an individual Fe atom on the (110) surface of W was studied in RPBE (remark: the same calculation in r2SCAN+rVV10 missed its lab check on barriers), where its hopping diffusion barrier in the easiest direction equals 0.503 eV.
Within rev-vdW-DF2//r2SCAN+rVV10, the reaction O-GaEt2* + O3 → O-GaEt(CH2CH2-OOOH)* (oxidant's insertion; following O-H* + GaEt3 → O-GaEt2* + C2H6; the grafted Ga is bonded to one O and one OH of the surface) on α-cristobalite SiO2(101) with single silanols (one OH per surface Si) at 4.9 per nm² (slab model with a 1.63 nm² lateral cell) (remark: not checked against measurements) is found to have a reaction energy (from the separated reactants to the product) of -1.94 eV and a reaction energy (from the separated reactants to the product, at the best site found) of -2.23 eV.
Within HSE06, the Sc_Mg-Ti_Mg associate in B1 MgO (charge +1, spin 1, about C2v symmetry, nucleus: Ti with 6 O at 2.13 to 2.16 Å, part of the defect and with the most spin) is found to have a net spin on the atom (in its Voronoi cell) of 1.558 electrons, a net s spin on the atom (in its PAW sphere) of 0.009 electrons, a net p spin on the atom (in its PAW sphere) of 0.012 electrons and a net d spin on the atom (in its PAW sphere) of 1.474 electrons.
Within TASK on r2SCAN geometries, GaSb (F-43m) with Si on 6.25% of the Sb sites (1.1×10²¹ cm⁻³) (periodic array of neutral dopants, at the undoped r2SCAN+rVV10 lattice, no spin-orbit coupling) (remark: not checked against measurements) is found to have a band velocity relative to the undoped band's (corrected for the array's band folding, at the Fermi surface) of 0.99, a spectral weight kept by the unfolded band (at the Fermi surface) of 99 %, a share of the band on Si (at the Fermi surface) of 2.8 % and a share of the band on the replaced atom before doping (at the Fermi surface) of 4.8 %.
NH2 adsorbed on Ru/Si-terminated CsCl-type RuSi(110) precovered with 6.2 N per nm² (0.97 nm² cell) was studied in rev-vdW-DF2 (remark: the surface itself rearranges; an adsorbed state may be short-lived), where its net Bader charge on the adsorbate equals -0.58 e, its work function change on adsorption equals -0.62 eV and its highest harmonic wavenumber of the adsorbate equals 3457 cm-1.
Within r2SCAN+rVV10, barium-doped Hf0.5Zr0.5O2 in the polar Pca2_1 phase, Ba on 6.25% of cation sites with compensating V_O on 3.12% of O sites (film constrained in plane to the (001) net of the polar phase, biaxially strained by 0%, own lowest-energy orientation, alloy modeled by one Hf15Zr15Ba2O62 SQS) is found to have a mean Bader charge of Ba of 1.53 e, a mean Bader charge of Hf of 2.72 e, a mean Bader charge of Zr of 2.67 e and a mean Bader charge of O of -1.35 e.
One Xe atom in amorphous phase of TiSi2O6 (deepest energy well in a single cell, centered 3.15 Å from the closest atom of the undisturbed matrix, with a closest contact of 3.36 Å between Xe and O) was studied in r2SCAN+rVV10 (remark: not checked against measurements; a learned potential made the glass; bonds of the glass change), where its solution energy (from the free gas, negative if bound) equals -0.25 eV and its zero-point correction to the solution energy equals 0.01 eV.
single Ga atom on freestanding 1H-MoTe2 monolayer with an Te divacancy formed by removing the top and bottom Te atoms of one column was studied in rev-vdW-DF2 on r2SCAN+rVV10 geometries (remark: the same calculation in r2SCAN+rVV10 missed its lab check), where its energy relative to the free atom (at the transition state for passing through) equals -1.80 eV and its energy relative to an adatom on the pristine sheet (at the transition state for passing through) equals -0.57 eV.